First-principles data

At the DFT (PBEsol) level, NbTaTl4Rb2Se8 in #111 (remark: doubtful: the cell and its end members may not have kept one structure) shows an excess enthalpy over a mechanical mixture of I-42m RbTl2NbSe4 and I-42m RbTl2TaSe4 of 0.063 meV atom⁻¹.